DFT results

With r²SCAN+rVV10, we obtain for the reaction O-H* + Mo(cht)(CO)3 → O-Mo(CO)3(cht·H)* (Mo(cht)(CO)3 = tricarbonyl(cycloheptatriene)molybdenum) on amorphous SiO2 with 4.1 OH per nm² (1.45 nm² cell) (remark: this method missed its lab check on barriers; a lower path may exist; one patch of a glass that a learned potential made; the slab has a lower form) an activation barrier from the adsorbed state of 1.20 eV and a transition-state energy relative to the separated reactants of 0.05 eV. Calculations on the etch step (*Si)GeH3 + HCl(g) → *SiH + GeH3Cl(g) (HCl breaking the last Ge-Si back bond) on Si(111), with one H on each top Si atom (1.15 nm² cell) with ωB97M-V//r²SCAN+rVV10 (remark: r2SCAN+rVV10 missed its lab check on barriers) yield an activation energy from the adsorbed state of 1.76 eV, a transition-state energy relative to the separated reactants of 1.61 eV, a transition-state energy relative to the adsorbed products of 1.99 eV and a highest overall barrier between any state and a later state, with the desorption step counted of 1.76 eV. Calculations on the reaction Ge2H6(g) → GeH3* + GeH3* (dissociative adsorption; the two halves go to facing atoms of two dimer rows) at whichever two nearby dimer atoms give the lowest path (bare Ge and bare Ge) on bare germanium (001) wafer surface, 2×1 reconstructed (periodic surface cell, 2.56 nm²) with rev-vdW-DF2//r²SCAN+rVV10 (remark: r2SCAN+rVV10 missed its lab check on barriers) yield an activation energy from the adsorbed state of 0.60 eV, a transition-state energy relative to the separated reactants of 0.10 eV, a reverse barrier of 1.34 eV and an overall energy barrier (largest rise from any state to a later one) of 0.60 eV. With HSE06-D3(BJ)//r²SCAN+rVV10, we obtain for the etch step (*Si)2(*SiH)GeH + HF(g) → (*Si)2GeHF + *SiH2 (HF breaking the Ge-Si dimer bond) on Si0.5Ge0.5(100)-(2×1), with one H on each dimer atom (at a site where one Ge atom starts bonded to H at 1.54, Si at 2.40, Si at 2.41, Si at 2.44 Å, 1.22 nm² cell) (remark: r2SCAN+rVV10 missed its lab check on barriers; one random arrangement of the alloy) an activation energy from the adsorbed state of 1.60 eV, a transition-state energy relative to the separated reactants of 1.47 eV, a reverse barrier of 1.75 eV and an overall barrier (largest rise from any state to a later one) of 1.60 eV. With ωB97M-V//r²SCAN+rVV10, we obtain for the reaction O-H* + AlEt3 → O-AlEt2* + C2H6 (first ligand exchange) on a-HfO2 surface, OH coverage 6.7 nm⁻² (periodic surface cell, 1.19 nm²) (remark: r2SCAN+rVV10 missed its lab check on barriers; one patch of a glass that a learned potential made) an activation energy from the adsorbed state of 0.67 eV, a transition-state energy relative to the separated reactants of -1.33 eV and an energy barrier of the reverse surface reaction, from adsorbed products of 2.24 eV. Calculations on the reaction O-H* + O-AlCl2* → (O)2AlCl* + HCl (later ligand exchange; following O-H* + AlCl3 → O-AlCl2* + HCl; the grafted Al is bonded to one O and two OH of the surface) on hydroxylated α-Al2O3(0001), with 15.3 bridging OH per nm² (1.37 nm² cell) with ωB97M-V//r²SCAN+rVV10 (remark: r2SCAN+rVV10 missed its lab check on barriers; the saddle covers only part of the step) yield an activation energy E_a of 0.62 eV, an energy barrier of the reverse surface reaction, from adsorbed products of 0.20 eV and an energetic span δE, max(E_j − E_i) with state j after state i, desorption included of 0.83 eV. Calculations on the reaction O-H* + O-SiH2(NEt2)* → (O)2SiH2* + HNEt2 (later ligand exchange; following O-H* + SiH2(NEt2)2 → O-SiH2(NEt2)* + HNEt2; the grafted Si is bonded to one O of the surface) on a-InGaZnO4 surface, OH coverage 6.9 nm⁻² (periodic surface cell, 1.16 nm²) with rev-vdW-DF2//r²SCAN+rVV10 (remark: r2SCAN+rVV10 missed its lab check on barriers; may be largely strain; one patch of a glass that a learned potential made) yield an activation energy E_a of 0.74 eV, an energy barrier of the reverse surface reaction, from adsorbed products of 0.07 eV and an energetic span δE, max(E_j − E_i) with state j after state i, desorption included of 1.49 eV. Calculations on the reaction NH3(g) + CH3* → NH2* + CH4(g) (exchange with a surface group; the molecule's H atom bonds to the surface group's C atom, and the rest of the molecule stays on the surface) at a surface B atom next to Ga on otherwise hydrogen-covered GaN(0001) surface (θ_H = 0.75 ML, neighbouring Ga site occupied by H, cell area 1.05 nm²) with RPBE//r²SCAN+rVV10 (remark: not checked against measurements) yield an activation energy from the adsorbed state of 1.85 eV, a transition-state energy relative to the separated reactants of 0.73 eV and an energy barrier of the reverse surface reaction, from adsorbed products of 1.63 eV. With rev-vdW-DF2//r²SCAN+rVV10, we obtain for the reaction H2O → OH* + H* (dissociative adsorption) on unpassivated Ru(0001) surface (periodic surface cell, 1.01 nm²) (remark: r2SCAN+rVV10 missed its lab check on barriers) an activation energy from the adsorbed state of 0.81 eV, a transition-state energy relative to the separated reactants of 0.21 eV and a reverse barrier of 1.12 eV. Calculations on the reaction N-H* + MoO2(acac)2 → N-MoO2(acac)* + Hacac (MoO2(acac)2 = bis(acetylacetonato)dioxomolybdenum) at a full inhibitor layer of acetic acid (bound by AcOH + NH2* → C2H3O2* + NH3; 4.3 per nm²), less one molecule per cell, on NH2/NH-terminated amorphous Si3N4 (4.3 NH2/nm², 4.3 NH/nm²) (simulation cell cross-section 1.16 nm²) with HSE06-D3(BJ)//r²SCAN+rVV10 (remark: not checked against measurements; crowded by its periodic images; its edge-sharing tetrahedra may be unusually reactive; one patch of a glass that a learned potential made; the slab has a lower form) yield an activation barrier from the adsorbed state of 1.60 eV. Calculations on the reaction SiPh(OMe)3 → C9H13O3Si* + H* (by C-H scission; SiPh(OMe)3 = trimethoxy(phenyl)silane) on clean (110) facet of W (simulation cell cross-section 1.13 nm²) with r²SCAN+rVV10 (remark: this method missed its lab check on barriers; crowded by its periodic images) yield an activation barrier from the adsorbed state of 0.94 eV and a transition-state energy relative to the separated reactants of -3.77 eV.